Calculated properties

Within r2SCAN+U, a random mixed crystal of In₁.₂₅V₀.₇₅O₃ [C2/c, monoclinic] is found to have a mean first-shell distance R for V–O pairs of 2.06 Å and a mean first-shell distance R for In–O pairs of 2.18 Å.
Within r2SCAN+U, a random mixed crystal of GdSc₀.₂₅Ti₀.₇₅O₃ [Pnma, orthorhombic] is found to have a mean first-shell distance R for Ti–O pairs of 2.05 Å and a mean first-shell distance R for Sc–O pairs of 2.09 Å.
Within r2SCAN meta-GGA, a random alloy of Sr4Ir0.25Pd0.75O6 [R-3c] is found to have a mean first-shell distance R for Ir–O pairs of 2.06 Å and a mean first-shell distance R for Pd–O pairs of 2.06 Å.
Within r2SCAN+rVV10, a random mixed crystal of Zn₀.₂₄₄Mg₀.₇₅₆Se [F-43m, cubic] is found to have a mean first-shell distance R for Mg–Se pairs of 2.56 Å and a mean first-shell distance R for Zn–Se pairs of 2.47 Å.
A random mixed crystal of Zn₀.₃₇₅Mg₀.₆₂₅SiP₂ [I-42d, tetragonal] was studied in r2SCAN meta-GGA, where its mean first-shell distance R for Mg–P pairs equals 2.51 Å and its mean first-shell distance R for Zn–P pairs equals 2.40 Å.
Within r2SCAN meta-GGA, a random mixed crystal of Dy₀.₀₄₂Ga₁.₉₅₈O₃ [C2/m, monoclinic] is found to have a mean first-shell distance R for Ga–O pairs of 1.94 Å and a mean first-shell distance R for Dy–O pairs of 2.23 Å.
Within r2SCAN meta-GGA, a random mixed crystal of Mg₀.₂₅Zn₀.₇₅GeP₂ [I-42d, tetragonal] is found to have a mean first-shell distance R for Zn–P pairs of 2.38 Å and a mean first-shell distance R for Mg–P pairs of 2.49 Å.
A random mixed crystal of Fe₀.₂₅Cd₀.₇₅Se [P6₃mc, hexagonal] was studied in r2SCAN+rVV10, where its mean first-shell distance R for Cd–Se pairs equals 2.64 Å and its mean first-shell distance R for Fe–Se pairs equals 2.46 Å.
A random alloy of Ge0.756Mg0.244Te [R3m] was studied in r2SCAN+rVV10, where its mean first-shell distance R for Ge–Te pairs equals 3.01 Å and its mean first-shell distance R for Mg–Te pairs equals 2.99 Å.
Within r2SCAN meta-GGA, a random mixed crystal of Zr₀.₂₆₇Hf₀.₇₃₃N [Fm-3m, cubic] is found to have a mean first-shell distance R for Hf–N pairs of 2.26 Å and a mean first-shell distance R for Zr–N pairs of 2.30 Å.
Within r2SCAN meta-GGA, a random mixed crystal of NbP₀.₂₅V₀.₇₅O₅ [Pnma, orthorhombic] is found to have a mean first-shell distance R for V–O pairs of 1.70 Å and a mean first-shell distance R for P–O pairs of 1.53 Å.
Within r2SCAN+rVV10, a random mixed crystal of La₂Sb₀.₂₅Bi₀.₇₅ [I4/mmm, tetragonal] is found to have a mean first-shell distance R for La–Sb pairs of 3.39 Å and a mean first-shell distance R for La–Bi pairs of 3.42 Å.